With r²SCAN+U, we obtain for Na₂Ni₃O₇ [P1̄, No. 2] an incompressibility of 93 GPa.
With DFT-r2SCAN, we obtain for Ti₂TaSiB₂ [Cmcm, No. 63] a formation energy per atom of -0.79 eV/atom.
Calculations on Ta₃Fe₄AlSb₂ (112̄0) [P3m1, No. 156] (spin-restricted) with DFT-r2SCAN yield a work function φ of 4.31 eV.
Calculations on Nb₄WO₁₃ [P1, No. 1] (compare: mixture) with LDA against the same mixture relaxed again yield an E(compound) − E(competing-phase mixture) in DFT-LDA of 1 meV per atom.
With r²SCAN+rVV10, we obtain for TlGa₂(BO₃)₃ [Cc, No. 9] a ρ_calc of 6.09 g/cc, an E_hull (compound itself excluded from the hull) of 40 meV per atom and a cohesive energy of the solid of 5.65 eV/atom.
Calculations on Ni₆Mo₂Sb₂O₁₇ [R32, No. 155] with r²SCAN+U+rVV10 yield a ρ_calc of 5.57 g/cc and an E_hull (compound itself excluded from the hull) of 58 meV per atom.
With DFT-r2SCAN, we obtain for AcNi₂As₂ (116) [I4/mmm, No. 139] (spin-restricted) a surface energy per unit area of 0.84 J/m^2.
With DFT-r2SCAN, we obtain for Ni₉Al₆Si₁₀ [Imm2, No. 44] a magnetic moment of 0.00 μB/atom.
Calculations on ZnC2O4·2H2O [C2/c] with DFT-r2SCAN yield a shear modulus of 15 GPa and a modulus of elasticity in tension of 39 GPa.
With r²SCAN+D4, we obtain for BiCu₂SbSe₂S₂ (103) [Pmn2₁, No. 31] a surface energy per unit area of 0.45 J/m^2.
With DFT-PBEsol, we obtain for TbCrSi [P4/nmm, No. 129] a formation energy per atom of -0.45 eV/atom.
With DFT-r2SCAN, we obtain for CsBe4P3 [P4/mmm] a cell volume per atom of 17.1 Å³/atom.